First-principles data

Calculations on Li2MgCd (P63/mmc) with PBEsol (remark: without LO-TO splitting) yield a highest-frequency Γ mode without LO–TO splitting of 381 cm⁻¹.
With PBE, we obtain for wurtzite GaAs (P63mc) (+1.2% biaxial strain in the (0001) plane) a strain energy of 3.096 meV per atom and a mean biaxial stress (tension positive) of 1.703 GPa.
With r2SCAN+D3(BJ), we obtain for CuPt-ordered InGaAs2 (R3m) (+1.5% biaxial strain in the (0001) plane) a computed E<sub>gap</sub> of 0.2 eV. Measurements on Ga0.5In0.5As (alloy, F-43m) find a band gap of 0.72 eV (polycrystal, 300 K, direct, n = 5e16 to 2.5e18 cm-3, photoconductivity).
With PET-OMat-S (machine-learned potential), we obtain for MnGeTe<sub>2</sub> (No. 47) a ΔH<sub>f</sub> of -0.1 eV per atom.
With GFN1-xTB (tight binding), we obtain for CoNiSi<sub>4</sub> (No. 123) (-3.6% biaxial strain in the (001) plane) a strain energy of 9.466 meV per atom and a mean biaxial stress (tension positive) of -2.509 GPa.
With r2SCAN, we obtain for Sc<sub>3</sub>AlN<sub>4</sub> (No. 215) (+0.75% uniaxial strain along [110]) a hole effective mass (harmonic mean over directions) of 1.960 m0, a strain energy of 0.324 meV per atom and a uniaxial stress (tension positive) of 1.084 GPa.
Calculations on Sn2S3Se (P3m1) (-2.4% biaxial strain in the (0001) plane) with PBE+D3(BJ) yield a hole effective mass (harmonic mean over directions) of 0.465 m0, a strain energy of 12.81 meV per atom and a mean biaxial stress (tension positive) of -3.755 GPa.
With PET-OMat-S (machine-learned potential), we obtain for In2GaAs2Sb (Cm) (+1.6% biaxial strain in the (100) plane) a V/N of 30 Å3/atom.